First-principles data

Within DFT (r2SCAN), monoclinic holmium platinum germanide (Ho$_3$Pt$_7$Ge$_4$) in C2/m, no. 12 is found to have a volume of 17.6 Å³/atom.
monoclinic LaAsP$_4$ in P2$_1$/m, no. 11 was studied in Boltzmann equation in r2SCAN, where its share of the lattice thermal conductivity that is tunnelling between modes at 300 K by the Boltzmann equation in r2SCAN equals 2.11 %, its ratio of the best direction's lattice thermal conductivity to the worst's at 300 K by the Boltzmann equation in r2SCAN equals 2.48, its lattice thermal conductivity in its worst direction at 300 K by the Boltzmann equation in r2SCAN equals 2.24 W/(m K), its mean width of the phonons, as a share of their frequency, at 300 K by the Boltzmann equation in r2SCAN equals 1.15 % and its mean lattice thermal conductivity at 300 K by the Boltzmann equation in r2SCAN equals 4.20 W/(m K).
Within DFT (r2SCAN), tetragonal Nb-Ni-Cu compound NbNi$_5$Cu$_2$ in I4/mmm, no. 139 is found to have a product of λ and the phonons' mean square energy of 60.9 meV² and a logarithmic mean energy of the phonons that couple in r2SCAN, with any correction for spin-orbit coupling of 20.2 meV.
Within the Boltzmann equation for a metal (r2SCAN, scaled by Ziman's formula, with PBEsol's spin-orbit correction), cubic Hf-Zr-Mo compound HfZrMo$_4$ in F$\bar{4}$3m, no. 216 is found to have a phonon-limited resistivity at 77 K by Ziman's formula in r2SCAN, with any correction for spin-orbit coupling of 1.68 μΩ cm.
A (112)-oriented surface of orthorhombic Ca-Mg-Pd compound Ca$_2$MgPd$_2$ in Immm, no. 71 was studied in DFT-PBEsol, where its surface energy equals 0.87 J/m2.
monoclinic RhPBr$_2$ in C2/m, no. 12 was studied in HSE06+D3, where its magnetic moment equals 0.00 μB/atom.
Within hybrid DFT (HSE06), rhombohedral potassium praseodymium telluride (KPrTe$_2$) in R$\bar{3}$m, no. 166 (remark: 4f levels left out) is found to have a calculated least direct gap of 2.71 eV and a calculated band gap with spin-orbit coupling of 1.64 eV.
Within DFT (r2SCAN), L21 Rh$_2$CuSn is found to have a resistivity at 300 K of 4.8 μΩ cm.
A (111)-oriented surface of orthorhombic Sc-Ir-Al compound Sc$_2$Ir$_3$Al in Cmmm, no. 65 was studied in DFT (r2SCAN), where its surface energy equals 2.27 J/m2.
rock-salt LaSb in Fm-3m was studied in DFT (r2SCAN), where its density equals 6.12 g/cm³, its energy above competing phases equals -291 meV/atom, its cohesive energy equals 4.77 eV/atom and its states at Fermi level equals 0.06 per eV per atom. Experimentally, LaSb (Fm-3m) has a cohesive energy of 913 kJ/mol (heats of formation).
rhombohedral samarium silver oxide (SmAgO$_2$) in R$\bar{3}$m, no. 166 was studied in DFT (r2SCAN), where its bulk modulus equals 111 GPa.
Within DFT (r2SCAN), the (001) surface of Sr3Al2O6 in I4/mmm is found to have a surface energy of 0.70 J/m2.
Within TASK, stannite Cu$_2$CdSiTe$_4$ in I$\bar{4}$2m, no. 121 is found to have a calculated excess of the least direct gap over the band gap in TASK of 0.08 eV.
cubic Zn$_4$SeS$_3$ in P$\bar{4}$3m, no. 215 was studied in DFT (r2SCAN), where its volume equals 20.3 Å³/atom.
The (116) surface of PrAg2Sn2 in I4/mmm was studied in r2SCAN+rVV10, where its surface energy equals 0.97 J/m2.
A (111)-oriented surface of cubic calcium palladium germanide (Ca$_5$Pd$_6$Ge$_6$) in Im$\bar{3}$m, no. 229 was studied in DFT (r2SCAN), where its surface energy equals 1.11 J/m2.
WFeSi in F-43m was studied in derived from AMSET without the carriers' screening of phonons (r2SCAN's bands fitted to HSE06's, with spin-orbit coupling), and from the phonons' Boltzmann equation (r2SCAN), where its peak figure of merit with electrons at 600 K for the lattice scaled from 300 K equals 0.146.
Within perturbation theory (r2SCAN), hexagonal Ba$_3$As$_2$P in P$\bar{6}$2m, no. 189 is found to have an electronic permittivity, as AMSET was given it of 7.3.
hexagonal gallium aluminum selenide (Ga$_3$AlSe$_4$) in P6$_3$mc, no. 186 was studied in hybrid DFT (HSE06), where its calculated least direct gap equals 2.09 eV.
orthorhombic strontium technetium arsenide (SrTc$_4$As$_2$) in Cmmm, no. 65 was studied in phonons alone in r2SCAN, at 300 K, where its mean free path of electrons at 300 K in r2SCAN, with any correction for spin-orbit coupling equals 4.1 nm and its phonon-limited resistivity at 300 K equals 45.83 μΩ cm.
Within DFT (r2SCAN), Sc3AgS in Pnma is found to have a plasma energy in r2SCAN of 1.96 eV, a resistivity at 300 K of a square wire 8 nm wide in r2SCAN of 57.5 μΩ cm, a phonon-limited resistivity at 77 K by Ziman's formula in r2SCAN of 15.28 μΩ cm, a Drude lifetime of the electrons at 300 K in r2SCAN of 13.3 fs, a rise of the phonon-limited resistivity with temperature at 300 K in r2SCAN of 0.364 % per K and a ratio of the highest to the lowest resistivity by direction in r2SCAN of 7.97.
A (0001)-oriented surface of hexagonal rubidium scandium oxide (RbScO$_2$) in P6$_3$/mmc, no. 194 was studied in DFT (r2SCAN), where its ionization potential equals 1.27 eV.
cubic potassium rhodium antimonide (KRh$_4$Sb$_{12}$) in Im$\bar{3}$, no. 204 was studied in r2SCAN, from the Fermi surface, where its mean plasma frequency equals 1.64 eV.
Within DFT (r2SCAN), orthorhombic rubidium copper antimonide (Rb$_2$CuSb) in Cmcm, no. 63 is found to have a volume of 36.3 Å³/atom.
Within r2SCAN+U, rhombohedral calcium manganese tin oxide (CaMn$_2$SnO$_6$) in R3, no. 146 is found to have a formation energy of -2.26 eV/atom.
Within DFT (r2SCAN), Zr4BN in I-4m2 is found to have a phonon-limited resistivity at 300 K along the best direction in r2SCAN of 49.86 μΩ cm, a ratio of the highest to the lowest resistivity by direction in r2SCAN of 1.60, a phonon-limited resistivity at 77 K by Ziman's formula in r2SCAN of 7.32 μΩ cm, a rise of the phonon-limited resistivity with temperature at 300 K in r2SCAN of 0.407 % per K, a Drude lifetime of the electrons at 300 K of 7.59 fs and a plasma energy in r2SCAN of 3.36 eV.
The (011) surface of Ti3ON in Imm2 was studied in DFT (r2SCAN), where its surface energy equals 2.11 J/m2.
Within hybrid DFT (HSE06), rhombohedral CrF$_3$ (chromium(III) fluoride) in R$\bar{3}$c, no. 167 is found to have a calculated band gap of 5.31 eV.
Al2GeTe in P-4m2 was studied in HSEsol, where its magnetic moment equals 0.00 μB/atom.
Within PBE0, of the electrons alone, at long wavelengths, orthorhombic strontium gallium oxide (Sr$_2$Ga$_6$O$_{11}$) in Pnnm, no. 58 is found to have a birefringence of 0.029 and a refractive index of 1.795.
Within r2SCANh, tetragonal neodymium palladium oxide (Nd$_2$Pd$_2$O$_5$) in P4$_2$/m, no. 84 is found to have a formation energy of -2.38 eV/atom.
Within r2SCAN, harmonic, tetragonal Sr-Ag-Sn compound SrAg$_6$Sn$_2$ in P4/mmm, no. 123 is found to have a lowest optical phonon at Γ (negative if imaginary) by r2SCAN of -15 cm⁻¹, a highest phonon at Γ without the LO shift by r2SCAN of 171 cm⁻¹, a lowest phonon among the waves that double the cell (negative if imaginary) by r2SCAN of -21 cm⁻¹, a most imaginary phonon (negative, or 0 if there is none) by r2SCAN of -21 cm⁻¹ and a top of the phonon spectrum by r2SCAN of 194 cm⁻¹.